Hf₃Ta₂CuSn₃ in P6₃/mcm, #193, spin-orbit: if heavy by the bands' velocities (r²SCAN, with PBEsol's spin-orbit correction) -> plasma frequency (r2SCAN, with any SOC correction) 2.47 eV
Ga₆GeAs₄Se₅ in C2, #5 by r²SCAN+rVV10 -> decomposition energy ΔEd (compound minus competing phases) 42 meV atom⁻¹
ScPtAl₂ in Cmcm, #63 by r2SCAN meta-GGA -> mass per unit volume 7.06 g cm⁻³, decomposition energy ΔEd (compound minus competing phases) -22 meV atom⁻¹, energy of cohesion 5.27 eV per atom, electronic density of states at the Fermi level N(EF) 0.37 per eV per atom
MoBO₃ in R-3c, #167, start: HSE06 by spin-polarised G0W0 from HSE06 -> onset of empty d states above EC in HSE06-based G0W0 0.00 eV
Ag₂HgSiTe₄ in I-4, #82, temperature: 300 by r2SCAN meta-GGA -> c-axis lattice thermal conductivity at 300 K from the Boltzmann transport equation with r2SCAN 0.47 W/(m K)
BiRhSe in P2₁3, #198, temperature: 600, bands: hse06, carriers: electrons, doping: 19 by phonons at Γ and the response to a field (r²SCAN+rVV10) -> static relative permittivity supplied to AMSET 34.6, effective energy of the polar optical phonons 20 meV
Zr2MoN2 in P4/nmm by DFT (PBEsol) -> calculated band gap Eg 0.0 eV
Be₃P₂Se₂ in I4₁/amd, #141 by r²SCAN+rVV10 -> mass per unit volume 3.56 g cm⁻³, decomposition energy ΔEd (compound minus competing phases) 38 meV atom⁻¹, energy of cohesion 4.12 eV per atom
Ge3N4 in I-43d by r2SCAN meta-GGA -> mass per unit volume 5.77 g cm⁻³, decomposition energy ΔEd (compound minus competing phases) 58 meV atom⁻¹, energy of cohesion 4.50 eV per atom [observed: Ge3N4 (phase not stated): density = 5.24 g/cm³ (298 K)]
cubic trihafnium tetranitride in I-43d, #220 by r2SCAN meta-GGA -> elastic shear modulus 117 GPa, elastic modulus 297 GPa
KCu₃AuTe₂ in P4/nmm, #129 by phonons alone in r²SCAN, at 300 K -> electron MFP at 300 K from r²SCAN 6.5 nm
NbV₂O₇ in Pa-3, #205 by r2SCAN meta-GGA -> cell volume per atom 17 Å³ per atom